First-principles data

Task: estimate the HSE06 result for N on O's site in AgMgVO4 (Pnma) (site 8d at 0.11 0.55 0.68).
Answer: transition level above valence band (+1/0) 0.61 eV, transition level below conduction band (+1/0) 3.21 eV, transition level above valence band (0/-1) 1.14 eV and transition level below conduction band (0/-1) 2.68 eV

Task: estimate the r2SCAN+rVV10 with HSE06 band edges result for Ge on Sb's site in BaSb2F12 (P-1) (remark: further charges may be stable).
Answer: transition level above valence band (0/-1) 3.99 eV and transition level below conduction band (0/-1) 3.39 eV

Task: estimate the HSE06 result for a lithium substitutional on strontium in Sr2TaN3 (strontium tantalum nitride) (Cmc21) (remark: further charges may be stable).
Answer: transition level above valence band (0/-1) 0.55 eV and transition level below conduction band (0/-1) 2.73 eV

Task: estimate the HSE06 result for a copper interstitial defect in smithsonite (ZnCO3) (remark: further charges may be stable).
Answer: transition level above valence band (+2/+1) 1.08 eV, transition level below conduction band (+2/+1) 4.74 eV, transition level above valence band (+1/0) 4.79 eV, transition level below conduction band (+1/0) 1.03 eV, transition level above valence band (0/-1) 4.91 eV and transition level below conduction band (0/-1) 0.92 eV

Task: estimate the HSE06 result for a calcium substitutional on praseodymium in Pr2(HPO3)3·H2O (P21/c) (Wyckoff position 4e at (0.09, 0.21, 0.46)) (remark: further charges may be stable; 4f levels left out).
Answer: transition level above valence band (0/-1) 0.87 eV and transition level below conduction band (0/-1) 6.56 eV

Task: estimate the r2SCAN with HSE06 band edges result for a zirconium substitutional on lanthanum in LaBiCu2O2Se2 (P4mm).
Answer: transition level above valence band (+1/0) 1.01 eV and transition level below conduction band (+1/0) 0.00 eV

Q: What does HSE06 give for a nitrogen substitutional on oxygen in thoreaulite (SnTa2O6) (on the 8f position with (x, y, z) = (0.22, 0.06, 0.35)) (remark: further charges may be stable)?
A: The transition level above valence band (0/-1) is 0.32 eV and the transition level below conduction band (0/-1) is 2.71 eV.

Q: What does HSE06 give for an arsenic substitutional on germanium in ordered Ge0.1875Si0.8125 (P1) (Wyck. 1a, frac. coords. 0.87 0.55 0.73) (remark: further charges may be stable)?
A: The transition level above valence band (+1/0) is 1.08 eV and the transition level below conduction band (+1/0) is 0.03 eV.

Q: What does DD-RSH-CAM give for a hydrogen interstitial defect in Ba2HfO4 (barium hafnium oxide) (I4/mmm)?
A: The transition level above valence band (+1/-1) is 4.27 eV and the transition level below conduction band (+1/-1) is 1.82 eV.

Task: estimate the HSE06 result for a fluorine substitutional on oxygen in polar orthorhombic ZrO2 (Wyck. 4a, frac. coords. 0.13 0.43 0.36) (remark: further charges may be stable).
Answer: transition level above valence band (+1/0) 5.14 eV and transition level below conduction band (+1/0) 0.36 eV

Q: What does HSE06 give for a strontium-site vacancy in monoclinic Sr2CaWO6?
A: The transition level above valence band (+2/+1) is 0.88 eV and the transition level below conduction band (+2/+1) is 3.75 eV.

Q: What does r2SCAN with HSE06 band edges give for a nitrogen substitutional on antimony in Ti2Pd2AlSb (titanium palladium aluminum antimonide) (I-42d) (remark: further charges may be stable)?
A: The transition level above valence band (0/-1) is 0.62 eV and the transition level below conduction band (0/-1) is 0.25 eV.